r2SCAN+D3(BJ) run on As2SnSe5 (space group P1), constrained to the Sb2SnSe5 lattice finished: calculated band gap = 1.49 eV
vdW-DF-cx run on Cu3Sn (space group I4/mmm) finished: density of states within about 0.2 eV of the Fermi level = 0.243 states/eV per atom, mean Fermi velocity = 9.773 10⁵ m/s
HSE run on BaIrSiO6 (space group P312), -2% uniaxial strain along [11-20] finished: largest spin moment on one atom = 1.352 μB, energy relative to the unstrained cell = 2.973 meV/atom, uniaxial stress, positive in tension = -3.409 GPa
PBEsol on HSE06 bands with spin–orbit coupling run on ordered Ge0.375Si0.625 (space group P-4m2), biaxial ε_∥ = +2.4%, (110) plane finished: electron mobility at 300 K (mean over directions) = 1331 cm²/(V s), electron mobility at 300 K (in the strained plane, on average) = 1863 cm²/(V s), electron mobility at 300 K (normal to the strained plane) = 265.4 cm²/(V s), hole mobility at 300 K (mean over directions) = 10250 cm²/(V s), hole mobility at 300 K (in the strained plane, on average) = 9052 cm²/(V s), hole mobility at 300 K (normal to the strained plane) = 12660 cm²/(V s)
r²SCAN run on Ta2SiC (space group Immm) finished: volume = 14.6 Å³ per atom
SevenNet-0 (machine-learned potential) run on CsCu2RhCl6 (space group R-3), under 6 GPa finished: lowest optical phonon at the zone centre (negative if imaginary) = 28.31 cm⁻¹
r²SCAN run on SrZnPtO4 (space group P2/m) finished: density = 7.085 g/cm³, mean distance to the nearest neighbour = 2.115 Å, lattice constant a = 5.327 Å, lattice constant b = 3.203 Å, lattice constant c = 5.966 Å, β of the conventional cell = 108.4 °
SCAN run on Cs2SrSn2Se3S (space group Cm) (remark: doubtful: it includes the strain energy of another functional's geometry) finished: energy of mixing from Cs2SrSn2Se4 and Cs2SrSn2S4 in the C2/m structure = 4.894 meV/atom
PET-OMAD-S (machine-learned potential) run on Ca2CuSi (space group Amm2) finished: bulk modulus = 46 GPa
r2SCAN+rVV10 run on Ti4AuAsN2 (space group P-6m2) (remark: doubtful: it includes the strain energy of another functional's geometry) finished: energy of formation = -1.38 eV per atom
GGA-PBEsol run on Bi2O2Se (space group I4/mmm), +1.5% shear strain between [001] and [110] finished: lowest optical phonon at the zone centre (negative if imaginary) = 52.27 cm⁻¹
HSE run on Cu4ZnAl (space group C2/m) finished: density of states within about 0.2 eV of the Fermi level = 0.217 states/eV per atom